Computed values

## α-Al2SrO4, interstitial Al (Al_i)
r2SCAN with HSE06 band edges results
remark: further charges may be stable
emission width at 300 K (hole capture at charge +1): 0.74 eV

## Sr2TiO9P2 (Cc, #9), vacancy on the Sr sublattice (V_Sr), site at -0.0 0.04 -0.0, multiplicity 4, Wyckoff letter a
r2SCAN with HSE06 band edges results
emission width at 300 K (electron capture at charge -1): 0.80 eV

## podlesnoite (BaCa2C2O6F2), vacancy on the F sublattice (V_F)
r2SCAN with HSE06 band edges results
remark: further charges may be stable
emission width at 300 K (hole capture at charge 0): 0.70 eV

## In2BaSe4 (Fddd, #70), antisite Se on the In sublattice (Se_In), Wyckoff site 32h, x = 0.09, y = 0.3, z = 0.25
r2SCAN+rVV10 with HSE06 band edges results
remark: further charges may be stable
emission width at 300 K (electron capture at charge 0): 0.51 eV

## AgSrAsO4 (Cmcm, #63), vacancy on the Ag sublattice (V_Ag)
r2SCAN with HSE06 band edges results
remark: further charges may be stable
emission width at 300 K (electron capture at charge 0): 0.67 eV

## VGaO4 (C2/m, #12), substitutional Co on the Ga site (Co_Ga)
r2SCAN with HSE06 band edges results
remark: further charges may be stable
emission width at 300 K (electron capture at charge +1): 0.51 eV

## TmRbO2 (R-3m, #166), vacancy on the Rb sublattice (V_Rb)
r2SCAN with HSE06 band edges results
remark: further charges may be stable
emission width at 300 K (electron capture at charge 0): 0.57 eV

## TiSi2O6 (C2/c, #15), substitutional Nb on the Ti site (Nb_Ti)
r2SCAN with HSE06 band edges results
emission width at 300 K (hole capture at charge 0): 0.72 eV

## Zn5TeSe4 (I-4m2, #119), substitutional vanadium on the Zn site, site multiplicity 4, Wyckoff letter e, coordinates 0 0 0.19
r2SCAN with HSE06 band edges results
emission width at 300 K (hole capture at charge 0): 0.30 eV

## AlZn2O2N (Cmc21, #36), substitutional Mg on the Al site (Mg_Al)
r2SCAN with HSE06 band edges results
remark: further charges may be stable
emission width at 300 K (electron capture at charge 0): 0.52 eV

## PbHgP14 (Pnma, #62), substitutional S on the P site (S_P), on the 8d position, fractional coordinates 0.14, 0.05, 0.14
r2SCAN with HSE06 band edges results
remark: further charges may be stable
emission width at 300 K (hole capture at charge -1): 0.37 eV

## WZnO3F2 (Cmcm, #63), antisite O on the F sublattice (O_F)
r2SCAN with HSE06 band edges results
emission width at 300 K (electron capture at charge 0): 0.77 eV